Simulation summary

Task: estimate the r2SCAN result for GdMnGe (Pnma).
Answer: volume-normalised absorption cross-section of a small spherical particle in water over 400–700 nm 14 μm²/μm³ and volume-normalised absorption cross-section of a small spherical particle in water over 700–1350 nm 5.0 μm²/μm³